DFT results

formula, case, functional, remark, result
polar orthorhombic Pca2_1 phase of HfO2 with 12.5% of its cations replaced by La plane by plane in adjacent planes normal to its a axis and 3.12% of its O sites vacant for charge compensation, "shift-across path via Pbcm (O crosses the cation planes), homogeneous reversal, Hf28La4O62 cell, zero stress", HSE06 on r²SCAN+rVV10 geometries, not checked against measurements; includes an atom's hop to another site, barrier height for polarization switching 196.0 meV per formula unit
polar o-ZrO2 co-doped on the cation sublattice with Sr (3.12%) and Nb (6.25%), "stress-free, single Zr29Nb2SrO64 special quasirandom structure, lowest-barrier path found without constraints for polarization reversal in 32 formula units", HSE06 on r²SCAN+rVV10 geometries, not checked against measurements, barrier height for polarization switching 25.9 meV per formula unit
polar o-HfO2 co-doped on the cation sublattice with Y (6.25%) and Ta (6.25%), "uniform cation-plane-crossing switching path through Pbcm (oxygen crosses), (001) film, ε_biax = 0%, one quasirandom Hf28Y2Ta2O64 cell", r2SCAN, not checked against measurements, barrier height for polarization switching 176.1 meV per formula unit; end-point energy difference of the switching path (final minus initial) at fixed dopant arrangement 0.2 meV per formula unit; Psp (half the switching charge along c) 69.6 μC/cm2
Mg-doped polar orthorhombic Hf0.75Zr0.25O2 (Pca2₁) with Mg on 6.25% of cation sites and charge-compensating vacancies on 3.12% of O sites, "stress-free boundary conditions, one quasirandom Hf23Zr7Mg2O62 simulation cell, whole-cell polarization switching that swaps polar and spacer layers", PBEsol, not checked against measurements, barrier height for polarization switching 55.9 meV per formula unit; end-point energy difference of the switching path (final minus initial) at fixed dopant arrangement 37.8 meV per formula unit; Psp (half the switching charge along c) 46.2 μC/cm2
wurtzite Al0.75Sc0.25N with Be on 2.08% of the cation sites and O on 2.08% of the anion sites, "zero stress, single Al35Sc12BeN47O SQS, homogeneous polarization switching via the nonpolar h-BN-like phase", LDA, not checked against measurements, barrier height for polarization switching 80.7 meV per formula unit; end-point energy difference of the switching path (final minus initial) at fixed dopant arrangement 4.1 meV per formula unit; Psp (half the switching charge along c) 115.3 μC/cm2
wurtzite BeO with Zn on 8.33% of the cation sites, "stress-free, one quasi-random Be44Zn4O48 cell, lowest unconstrained path found for polarization reversal in 48 formula units", r²SCAN+rVV10, not checked against measurements, barrier height for polarization switching 54.2 meV per formula unit
Eu-doped polar orthorhombic HfO2 (Pca2₁) with Eu on 6.25% of cation sites and charge-compensating vacancies on 1.56% of O sites, "stress-free boundary conditions, one quasirandom Hf30Eu2O63 simulation cell, whole-cell polarization switching that swaps polar and spacer layers", HSE06 on r²SCAN+rVV10 geometries, "not checked against measurements; may be too low, as this method's own top may lie elsewhere; another path to the same state is lower", barrier height for polarization switching 50.4 meV per formula unit
wurtzite ZnO with Be on 8.33% of the cation sites, "(0001) film at 0% biaxial strain, one quasi-random Zn44Be4O48 cell, uniform polarization reversal through the layered hexagonal structure", r²SCAN+rVV10, not checked against measurements, barrier height for polarization switching 246.2 meV per formula unit; end-point energy difference of the switching path (final minus initial) at fixed dopant arrangement 0.0 meV per formula unit; Psp (half the switching charge along c) 87.9 μC/cm2
Sc-doped polar orthorhombic HfO2 (Pca2₁) with Sc on 12.5% of cation sites and charge-compensating vacancies on 3.12% of O sites, "(001)-oriented film at 0% epitaxial strain, biaxial, one Hf28Sc4O62 special quasirandom structure, uniform switching through the t-phase", r2SCAN, not checked against measurements; the tetragonal structure is distorted, barrier height for polarization switching 59.8 meV per formula unit; end-point energy difference of the switching path (final minus initial) at fixed dopant arrangement 23.4 meV per formula unit; Psp (half the switching charge along c) 41.8 μC/cm2
"V,N-codoped polar orthorhombic ZrO2 (Pca2₁) with V on 6.25% of cation sites and N on 3.12% of anion sites", "stress-free, one Zr30V2O62N2 SQS, homogeneous ferroelectric reversal, oxygen shifting across the cation planes via the Pbcm phase", r²SCAN+rVV10, not checked against measurements, barrier height for polarization switching 121.0 meV per formula unit; end-point energy difference of the switching path (final minus initial) at fixed dopant arrangement 0.2 meV per formula unit; Psp (half the switching charge along c) 71.8 μC/cm2
wurtzite-type AlN with zinc substituted on 16.7% and hafnium on 16.7% of the cation sites, "(0001) epitaxial film, +1% biaxial strain, alloy modeled by one Al32Zn8Hf8N48 SQS, polarization reversal of 48 formula units along the lowest path found without constraints", HSE06 on r²SCAN+rVV10 geometries, not checked against measurements, barrier height for polarization switching 69.0 meV per formula unit
polar o-ZrO2 co-doped on the cation sublattice with La (12.5%) and Mo (6.25%), "zero pressure, single Zr26La4Mo2O64 SQS realization, uniform (no nucleation or domain walls) switching through the tetragonal phase", r2SCAN, not checked against measurements; probably an upper bound; the tetragonal structure is distorted, barrier height for polarization switching 4.3 meV per formula unit